Simulation summary

- Sc-Nb-Co compound ScNbCo$_{2}$ in P4/mmm, (1 1 0) surface, 4.3 Å thin film: LDA (remark: doubtful: it includes the strain energy of another functional's geometry) surface energy 1.94 J/m2
- GaAlP2 in R-3m, (0001) surface, 12.9 Å film: r2SCAN+D4 surface energy 1.74 J/m2
- ordered Cd$_{0.2}$Hg$_{0.4}$Zn$_{0.4}$Se(0 1 0) surface in Imm2, 6.3 Å thin film: r2SCAN surface energy 0.33 J/m2
- sodium yttrium thallium chloride NaYTl$_{2}$Cl$_{6}$ in R-3, (10-10) surface, 8.7 Å thin film: HSE06 surface energy 0.24 J/m2
- Rh-Pt-In compound RhPt$_{3}$In in Cmcm, (0 0 1) surface, 3.9 Å thin film: rev-vdW-DF2 (remark: doubtful: it includes the strain energy of another functional's geometry) surface energy 1.91 J/m2
- Sn2Ge3Te5 in Cm, (010) surface, 6.4 Å film: PBEsol surface energy 0.43 J/m2
- KBiS2 in P-3m1, (10-10) surface, 10.5 Å film: HSE06 (remark: doubtful: it includes the strain energy of another functional's geometry) surface energy 0.28 J/m2
- Sr-Au-Ag-Al compound SrAu$_{2}$AgAl$_{2}$ in P-3m1, (11-20) surface, 8.8 Å thin film: HSE12s (remark: doubtful: it includes the strain energy of another functional's geometry) surface energy 0.95 J/m2
- manganese zinc fluoride MnZnF$_{4}$ in P2$_{1}$/c, (0 1 0) surface, 7.2 Å thin film: LDA+U (remark: not the ground state; doubtful: it includes the strain energy of another functional's geometry) surface energy 0.88 J/m2
- Ta-Ru-In compound TaRu$_{2}$In in Fm-3m, (1 1 0) surface, 8.9 Å thin film: BEEF-vdW surface energy 2.12 J/m2
- S2 Sc3 Se1(0 0 1) surface in Immm, 16.7 Å thin film: PBEsol surface energy 1.33 J/m2
- titanium cobalt germanide TiCoGe$_{2}$ in P4/nmm, (1 0 0) surface, 7.4 Å thin film: PBEsol surface energy 1.86 J/m2
- ordered Hf$_{0.5}$Ti$_{0.5}$C(1 0 0) surface in Pmmn, 9.5 Å thin film: HSE06 (remark: doubtful: it includes the strain energy of another functional's geometry) surface energy 3.84 J/m2
- potassium zirconium fluoride K$_{2}$ZrF$_{6}$ in C2/c, (1 1 0) surface, 11.3 Å thin film: TM (remark: doubtful: it includes the strain energy of another functional's geometry) surface energy 0.38 J/m2
- Y-Ni-Al compound YNi$_{2}$Al$_{2}$ in I4/mmm, (1 0 0) surface, 7.9 Å thin film: vdW-DF3-opt1 (remark: doubtful: it includes the strain energy of another functional's geometry) surface energy 1.73 J/m2
- Ti-Sn compound Ti$_{2}$Sn in P6$_{3}$/mmc, (10-10) surface, 4.1 Å thin film: PBEsol surface energy 1.85 J/m2